formula & symmetry & system & theory & remark & top optical phonon [cm⁻¹] \\
\hline
CdBeSSe & Pmn21 & +2.4% biaxial strain in the (001) plane & DFT-r2SCAN & without LO-TO splitting & 535 \\
Hf$_{2}$TiSe$_{3}$Te$_{3}$ & #156 & - & HSE06+D3(BJ) & without LO-TO splitting & 299 \\
CuIn2AsSe2 & I-4m2 & +3% biaxial strain in the (001) plane & DFT-PBEsol & without LO-TO splitting & 214 \\
BaCuAs & #187 & constrained to the BaPdAs lattice & DFT-PBEsol & without LO-TO splitting & 171 \\
Ti$_{6}$Al$_{3}$CN$_{2}$ & #12 & constrained to the Hf$_{6}$Al$_{3}$CN$_{2}$ lattice & DFT-PBEsol & without LO-TO splitting & 589 \\
Mg$_{5}$NiO$_{6}$ & #12 & - & rigid-ion Morse (force field) & without LO-TO splitting & 695 \\
Bi$_{2}$O$_{2}$Te & #139 & -1.6% equibiaxial strain in (001) & DFT-r2SCAN & without LO-TO splitting & 415 \\
As$_{2}$Se$_{3}$ & #62 & - & r2SCAN+rVV10 & without LO-TO splitting & 279 \\
RhNiCuSi & F-43m & - & DFT-PBEsol & without LO-TO splitting & 282 \\
BaZrSb$_{2}$O$_{8}$ & #164 & - & PBEsol0 & without LO-TO splitting & 958 \\
MgHfCu$_{4}$ & #216 & - & DFT-PBEsol & without LO-TO splitting & 324 \\
Pd$_{2}$P & #225 & - & PET-OMAD-S (machine-learned potential) & without LO-TO splitting & 287 \\
InGa4P3As2 & I-4m2 & - & DFT-PBEsol & without LO-TO splitting & 360 \\
Hf$_{2}$Bi & #139 & - & DFT-r2SCAN & without LO-TO splitting & 169 \\
ordered MgS$_{0.8}$Te$_{0.2}$ & #119 & +1% equibiaxial strain in (001) & DFT-PBEsol & without LO-TO splitting & 372 \\
ScCu$_{2}$Al$_{3}$ & #191 & - & DFT-HSE06 & without LO-TO splitting & 506 \\
L12 HfPt3 & Pm-3m & - & MACE-MPA-0 (machine-learned potential) & without LO-TO splitting & 167 \\
CoRh$_{2}$Ni & #119 & constrained to the CoRh$_{2}$Pt lattice & DFT-PBEsol & without LO-TO splitting & 196 \\
Hg$_{2}$Zn$_{4}$S$_{5}$Se & #160 & -1% equibiaxial strain in (0001) & Stillinger-Weber (force field) & without LO-TO splitting & 459 \\
ordered Cd$_{0.5}$Mg$_{0.5}$S$_{0.25}$Te$_{0.75}$ & #25 & - & DFT-r2SCAN & without LO-TO splitting & 300 \\
AlInSi2S6 & Cm & +1.2% uniaxial strain along [100] & MACE-MPA-0+D3(BJ) (machine-learned potential) & without LO-TO splitting & 501 \\
C11b HfPd$_{2}$ & - & - & PET-OMAD-S (machine-learned potential) & without LO-TO splitting & 188 \\
InAl3Sb4 & Pmm2 & - & DFT-r2SCAN & without LO-TO splitting & 330 \\
δ-WC & - & uniaxially strained by +2.4% along [0001], zero transverse strain & DFT-PBEsol & without LO-TO splitting & 590 \\
Y$_{6}$WO$_{12}$ & #148 & (11$\bar{2}$0)-plane biaxial strain: +3%, cell clamped out of plane & DFT-r2SCAN & without LO-TO splitting & 755 \\
GeS$_{2}$ & #122 & -1.5% equibiaxial strain in (001) & DFT-HSE06 & without LO-TO splitting & 411 \\
Mg$_{3}$N$_{2}$ & #167 & - & DFT-PBEsol & without LO-TO splitting & 550 \\
Ga$_{3}$BSb$_{4}$ & #115 & - & PET-MAD-S 1.6+D3(BJ) (machine-learned potential) & without LO-TO splitting & 506 \\
MnAl & Pm-3m & -1.6% biaxial strain in the (110) plane & DFT (LDA) & without LO-TO splitting & 386 \\
In$_{4}$N$_{2}$PAs & #6 & - & DFT-PBEsol & without LO-TO splitting & 490 \\
ordered Ga$_{0.4}$Al$_{0.6}$As$_{0.6}$Sb$_{0.4}$ & #44 & - & DFT-PBEsol & without LO-TO splitting & 361 \\
orthorhombic NiGe & #62 & - & HSE12s & without LO-TO splitting & 276 \\